CdI2-type ZrSe2 by LDA => volume 23.3 Å3/atom